Computed values

We ran HSE06 on Re on the Al site in chalcopyrite AgAlSe2 (substitution level 1/8) (remark: doubtful) and found that its computed largest gap near EF is 1.092 eV. In experiments on undoped AgAlSe2 (chalcopyrite, I-42d), the band gap is 2.55 eV.
When PbCd5Se6 (space group R3) is calculated with DSH+SOC, the computed largest gap near EF is 1.524 eV and the computed E_LUMO − E_HOMO is 1.524 eV.
We ran PBEsol on Sr2HfPtO6 (space group C2/m) and found that its computed largest gap near EF is 1.770 eV and its computed E_LUMO − E_HOMO is 1.770 eV.
When InGa2As3 (space group P31m) is calculated with HSE06, the computed largest gap near EF is 0.690 eV and the computed E_LUMO − E_HOMO is 0.690 eV.